DFT results

formula; symmetry; theory; result
monoclinic intermetallic Ba8RhPt2In; P2/m; r2SCAN; "5s orbital population per In atom (occupied states) 1.7; occupied In 5s band centre relative to EF -5.08 eV; 5p orbital population per In atom (occupied states) 3.1; occupied In 5p band centre relative to EF -0.76 eV"
orthorhombic intermetallic Sr3Pd; Cmcm; r²SCAN+rVV10; "4d orbital population per Pd atom (occupied states) 9.7; occupied Pd 4d band centre relative to EF -2.83 eV"
tetragonal intermetallic ScMgHf2; P4mm; r2SCAN; "3d orbital population per Sc atom (occupied states) 1.9; occupied Sc 3d band centre relative to EF -1.00 eV; 5d orbital population per Hf atom (occupied states) 3.2; occupied Hf 5d band centre relative to EF -1.59 eV"
Ni4Rh4Ga; I4/mmm; r2SCAN; "4p orbital population per Ga atom (occupied states) 2.5; occupied Ga 4p band centre relative to EF -4.12 eV"